Simulation summary

According to HSE06 hybrid DFT, Cr at the Si position in 3C-silicon carbide (spin-polarized, total moment 1 μB at charge state +1 and 2 μB at charge state 0) has a transition level above valence band (+1/0) of 0.13 eV and a transition level below conduction band (+1/0) of 2.10 eV. Experiment gives SiC (4H, P63mc) a defect level below the conduction band of 0.74 eV (for Cr, donor, deeper level) and a defect level below the conduction band of 0.18 eV (for Cr, donor).